Calculated properties

| Compound | Space group | Case | Method | Remark | Result |
|---|---|---|---|---|---|
| (0001)-oriented α-Al₂O₃ with a hydroxylated surface (15.3 bridging OH sites/nm²) | - | band of the O-H stretch of OH bonded to two Al (one mode per cell) at the reacting site after the step O-SiMe3* + Al2Me6 → O-Al2Me5* + SiMe4 (earlier: SiMe3(NMe2) binds at O-H and loses NMe2 as HNMe2), slab model with a cell area of 1.4 nm² | r2SCAN+rVV10 | the product may have lower forms | mean bond length ⟨r⟩ of the stretching bonds 0.958 angstrom; interatomic force constant along the bond axis, from the Cartesian Hessian 51.0 eV/Å² |
| Co(CO)₃(NO)* → Co(CO)₃* + NO* on CH₃-precovered (4.4 nm⁻²) Al/Co-terminated CoAl(110) | - | periodic surface cell of 0.91 square nanometres | optB88-vdW//rev-vdW-DF2 | the same calculation in rev-vdW-DF2 missed its lab check on clean surfaces' barriers; the barrier may be too high, as the path starts above the reactants' lowest state; the saddle has no imaginary mode on a rigid slab; the layer rearranges into a higher form than its reference, and a lower one may exist; the clean surface's value is doubtful | E_TS(covered) − E_TS(clean), both relative to the gas phase 0.83 eV |
| the reaction Rh(hfac)(CO)2* → Rh(CO)2* + hfac* on Rh(211) precovered with 5.6 O per nm² | - | 1.78 nm² cell, hfac: hexafluoroacetylacetonate | harmonic transition-state theory on RPBE//rev-vdW-DF2 | may be too fast, as any rise to the separated fragments isn't counted; DFT didn't follow the whole path; the reactant is unbound in this method, so this means little | log10 k_f(200 °C) in s⁻¹ 1.5; log10 k_f(300 °C) in s⁻¹ 3.5; log10 k_f(400 °C) in s⁻¹ 5.0 |
| reactant complex of the gas-phase oxygen transfer Ir(EtCp)(CO) + N2O → IrO(EtCp)(CO) + N2 | - | triplet state | PBE0-D3(BJ)//ωB97X-D3(BJ) | not checked against measurements; strong spin-orbit coupling is left out | H(298 K) − ΣH(free reactants, 298 K) -26.8 kJ/mol |
| cubic hafnium monocarbide | Fm-3m | ruthenium-on-hafnium substitution, chemical-potential range limited by precipitation of the pure elements or by vacancies forming spontaneously, without other compounds as competing phases | RPBE on r2SCAN geometries | not checked against measurements | Ru impurity formation energy in the Hf-rich limit, referenced to bulk Ru 3.22 eV; Ru impurity formation energy in the C-rich limit, referenced to bulk Ru 2.10 eV |
| trigonal ditantalum nitride | P-31m | iron impurity atoms dissolved, chemical-potential range limited by precipitation of the pure elements or by vacancies forming spontaneously, without other compounds as competing phases | PBEsol on r2SCAN geometries | not checked against measurements | equilibrium E_a for interstitial diffusion from the ground-state site, Ta-rich 3.67 eV; equilibrium E_a for interstitial diffusion from the ground-state site, N-rich 5.25 eV |
| hexagonal lanthana | - | complex of a nitrogen-on-oxygen substitution and hydrogen in an interstitial position, charge +1, spin 1/2, on the O site with 6 La at a mean 2.73 Å, about C1 symmetry, nucleus: La with 6 O at 2.30 to 2.78 Å and 1 N at 2.78 Å, 2.78 Å from the atom with the most spin | r2SCAN on HSE06 geometries | this charge is never the stable one | Voronoi spin population of the atom 0.011 electrons |
| cubic ruthenium monosilicide | Pm-3m | added Mo atom, Ru-site kick-out, with the displaced Ru kept in the cell | r²SCAN | - | Mo Bader charge 0.08 e; Mo magnetic moment 0 Bohr magnetons; trace of the relaxation volume tensor 29.5 Å³; minimum Mo-Si distance 2.51 angstrom; minimum Mo-Ru distance 2.97 angstrom |
| Mo((CH3)3CN)2(N(CH3)2)2 adsorbed on Si-terminated tetragonal MoSi2(112) precovered with 19.4 Mo per nm² | - | periodic surface cell of 1.65 square nanometres | rev-vdW-DF2 | this method missed its lab check on clean surfaces; an adsorbed state may be short-lived | adsorption energy, with more negative values meaning stronger binding -6.08 eV; ΔE_ads relative to the clean surface (positive = weaker adsorption) -3.00 eV |
| α-cristobalite SiO₂(101) at a hydroxyl coverage of 4.9 nm⁻² (one OH per silanol Si) | - | reaction O-BCl2* + H2 → O-BHCl* + HCl (co-reactant's ligand exchange; following O-H* + BCl3 → O-BCl2* + HCl; the grafted B is bonded to one O of the surface), computational cell spanning 1.63 nm^2 | transition-state theory on RPBE//r2SCAN+rVV10 | r2SCAN+rVV10 missed its lab check on barriers | log10 of the reaction rate per free site (s⁻¹) from the gas phase at 1 Torr and 100 °C -17.7; log10 of the reaction rate per free site (s⁻¹) from the gas phase at 1 Torr and 200 °C -13.2; log10 of the reaction rate per free site (s⁻¹) from the gas phase at 1 Torr and 300 °C -10.2; log10 of the reaction rate per free site (s⁻¹) from the gas phase at 1 Torr and 400 °C -8.1 |
| interstitial hydrogen in amorphous In₂O₃ | - | model 1 (180 atoms/cell) | HSE06 (relaxed in HSE06) + transition-state theory with r2SCAN prefactors | a learned potential made the glass; the activation energy is too high, to judge by measurements | log10 of the Arrhenius prefactor of the diffusivity in cm²/s for charge +1 between 100 and 400 °C -2.0 |
| substitutional Mg at a lattice site 2.0 Å below the ferromagnetic Ni(111) surface | - | - | RPBE on rescaled rev-vdW-DF2 geometries | the same calculation in rev-vdW-DF2 missed its lab check on pure metals | Mg_Ni defect formation energy (μ_Mg from solid Mg, μ_Ni from ferromagnetic bulk Ni) -0.21 eV; energy of segregation from the corresponding site 4.0 Å deep to this site (negative if favorable) -0.14 eV |